We ran r2SCAN on La2Mg3Rh2 in C2/m and found that its optical absorption per unit volume of a small spherical particle in water between 400 and 700 nm is 17 μm²/μm³ and its optical absorption per unit volume of a small spherical particle in water between 700 and 1350 nm is 5.8 μm²/μm³.

We ran r2SCAN on C3NZr4 in R-3m and found that its optical absorption per unit volume of a small spherical particle in water between 400 and 700 nm is 12 μm²/μm³ and its optical absorption per unit volume of a small spherical particle in water between 700 and 1350 nm is 12 μm²/μm³.

When Ag2Al3NiScZr2 in Amm2 is calculated with r2SCAN, the optical absorption per unit volume of a small spherical particle in water between 400 and 700 nm is 16 μm²/μm³ and the optical absorption per unit volume of a small spherical particle in water between 700 and 1350 nm is 5.5 μm²/μm³.

We ran r2SCAN on Ca2LiRh3 in R-3m and found that its optical absorption per unit volume of a small spherical particle in water between 400 and 700 nm is 15 μm²/μm³ and its optical absorption per unit volume of a small spherical particle in water between 700 and 1350 nm is 3.0 μm²/μm³.

When Sb2ZnZr5 in I4/mcm is calculated with r2SCAN, the optical absorption per unit volume of a small spherical particle in water between 400 and 700 nm is 19 μm²/μm³ and the optical absorption per unit volume of a small spherical particle in water between 700 and 1350 nm is 5.4 μm²/μm³.

When TeTi in I41md is calculated with r2SCAN, the optical absorption per unit volume of a small spherical particle in water between 400 and 700 nm is 12 μm²/μm³ and the optical absorption per unit volume of a small spherical particle in water between 700 and 1350 nm is 6.0 μm²/μm³.

We ran r2SCAN on Nb2PdTa7 in P-1 and found that its optical absorption per unit volume of a small spherical particle in water between 400 and 700 nm is 15 μm²/μm³ and its optical absorption per unit volume of a small spherical particle in water between 700 and 1350 nm is 3.5 μm²/μm³.

We ran r2SCAN on AgMg2Sc in F-43m and found that its optical absorption per unit volume of a small spherical particle in water between 400 and 700 nm is 21 μm²/μm³ and its optical absorption per unit volume of a small spherical particle in water between 700 and 1350 nm is 6.6 μm²/μm³.

When NiSiY in Pnma is calculated with r2SCAN, the optical absorption per unit volume of a small spherical particle in water between 400 and 700 nm is 16 μm²/μm³ and the optical absorption per unit volume of a small spherical particle in water between 700 and 1350 nm is 7.2 μm²/μm³.

We ran r2SCAN on Pt3Y2Zn in Fmmm and found that its optical absorption per unit volume of a small spherical particle in water between 400 and 700 nm is 16 μm²/μm³ and its optical absorption per unit volume of a small spherical particle in water between 700 and 1350 nm is 7.1 μm²/μm³.

When Al3Mg9Sr in C2/m is calculated with r2SCAN, the optical absorption per unit volume of a small spherical particle in water between 400 and 700 nm is 8.7 μm²/μm³ and the optical absorption per unit volume of a small spherical particle in water between 700 and 1350 nm is 2.2 μm²/μm³.

When FeSb2Sc3Zr3 in P-62m is calculated with r2SCAN, the optical absorption per unit volume of a small spherical particle in water between 400 and 700 nm is 16 μm²/μm³ and the optical absorption per unit volume of a small spherical particle in water between 700 and 1350 nm is 5.9 μm²/μm³.

We ran r2SCAN on Al5Ru6Sc in Immm and found that its optical absorption per unit volume of a small spherical particle in water between 400 and 700 nm is 23 μm²/μm³ and its optical absorption per unit volume of a small spherical particle in water between 700 and 1350 nm is 5.2 μm²/μm³.

When Cu4Ga4Mg3 in Immm is calculated with r2SCAN, the optical absorption per unit volume of a small spherical particle in water between 400 and 700 nm is 12 μm²/μm³ and the optical absorption per unit volume of a small spherical particle in water between 700 and 1350 nm is 2.6 μm²/μm³.

We ran r2SCAN on Ga5RhSc3 in P-62m and found that its optical absorption per unit volume of a small spherical particle in water between 400 and 700 nm is 12 μm²/μm³ and its optical absorption per unit volume of a small spherical particle in water between 700 and 1350 nm is 5.6 μm²/μm³.

We ran r2SCAN on Au2CaPd5 in I4/mmm and found that its optical absorption per unit volume of a small spherical particle in water between 400 and 700 nm is 21 μm²/μm³ and its optical absorption per unit volume of a small spherical particle in water between 700 and 1350 nm is 5.9 μm²/μm³.

When CGeMn3 in I4/mcm is calculated with r2SCAN, the optical absorption per unit volume of a small spherical particle in water between 400 and 700 nm is 14 μm²/μm³ and the optical absorption per unit volume of a small spherical particle in water between 700 and 1350 nm is 4.1 μm²/μm³.

We ran r2SCAN on Ag2S4SnY in P2/m and found that its optical absorption per unit volume of a small spherical particle in water between 400 and 700 nm is 9.5 μm²/μm³ and its optical absorption per unit volume of a small spherical particle in water between 700 and 1350 nm is 6.5 μm²/μm³.

When Au5Zn3 in Immm is calculated with r2SCAN, the optical absorption per unit volume of a small spherical particle in water between 400 and 700 nm is 24 μm²/μm³ and the optical absorption per unit volume of a small spherical particle in water between 700 and 1350 nm is 1.3 μm²/μm³.

When La2Ni3P4Zn in P-4m2 is calculated with r2SCAN, the optical absorption per unit volume of a small spherical particle in water between 400 and 700 nm is 14 μm²/μm³ and the optical absorption per unit volume of a small spherical particle in water between 700 and 1350 nm is 6.6 μm²/μm³.

We ran r2SCAN on BaIn2Pd2Sr in P-3m1 and found that its optical absorption per unit volume of a small spherical particle in water between 400 and 700 nm is 36 μm²/μm³ and its optical absorption per unit volume of a small spherical particle in water between 700 and 1350 nm is 7.1 μm²/μm³.

When La5MgCu4 in P4/mmm is calculated with r2SCAN, the optical absorption per unit volume of a small spherical particle in water between 400 and 700 nm is 22 μm²/μm³ and the optical absorption per unit volume of a small spherical particle in water between 700 and 1350 nm is 6.8 μm²/μm³.

We ran r2SCAN on BaMg3Pd in Pm-3m and found that its optical absorption per unit volume of a small spherical particle in water between 400 and 700 nm is 20 μm²/μm³ and its optical absorption per unit volume of a small spherical particle in water between 700 and 1350 nm is 11 μm²/μm³.

When Hf2ZnN in P63/mmc is calculated with r2SCAN, the optical absorption per unit volume of a small spherical particle in water between 400 and 700 nm is 16 μm²/μm³ and the optical absorption per unit volume of a small spherical particle in water between 700 and 1350 nm is 5.4 μm²/μm³.

We ran r2SCAN on Ca3Ga2Si2 in Immm and found that its optical absorption per unit volume of a small spherical particle in water between 400 and 700 nm is 11 μm²/μm³ and its optical absorption per unit volume of a small spherical particle in water between 700 and 1350 nm is 6.0 μm²/μm³.

We ran r2SCAN on HfMo3Ta2 in P4/mmm and found that its optical absorption per unit volume of a small spherical particle in water between 400 and 700 nm is 15 μm²/μm³ and its optical absorption per unit volume of a small spherical particle in water between 700 and 1350 nm is 3.8 μm²/μm³.

When La4PtAsTe2 in P2/m is calculated with r2SCAN+rVV10, the optical absorption per unit volume of a small spherical particle in water between 400 and 700 nm is 8.8 μm²/μm³ and the optical absorption per unit volume of a small spherical particle in water between 700 and 1350 nm is 11 μm²/μm³.

We ran r2SCAN on Mo13Ta3 in Amm2 and found that its optical absorption per unit volume of a small spherical particle in water between 400 and 700 nm is 9.7 μm²/μm³ and its optical absorption per unit volume of a small spherical particle in water between 700 and 1350 nm is 4.0 μm²/μm³.

When AgGa2Mg in I4/mmm is calculated with r2SCAN, the optical absorption per unit volume of a small spherical particle in water between 400 and 700 nm is 6.3 μm²/μm³ and the optical absorption per unit volume of a small spherical particle in water between 700 and 1350 nm is 1.6 μm²/μm³.

When As2CaCu in Pnma is calculated with r2SCAN, the optical absorption per unit volume of a small spherical particle in water between 400 and 700 nm is 12 μm²/μm³ and the optical absorption per unit volume of a small spherical particle in water between 700 and 1350 nm is 12 μm²/μm³.

When Ag5Au4Pt in P4/mmm is calculated with r2SCAN, the optical absorption per unit volume of a small spherical particle in water between 400 and 700 nm is 31 μm²/μm³ and the optical absorption per unit volume of a small spherical particle in water between 700 and 1350 nm is 2.1 μm²/μm³.

When Ba2CaAu4Sn3 in P-4m2 is calculated with r2SCAN, the optical absorption per unit volume of a small spherical particle in water between 400 and 700 nm is 19 μm²/μm³ and the optical absorption per unit volume of a small spherical particle in water between 700 and 1350 nm is 7.1 μm²/μm³.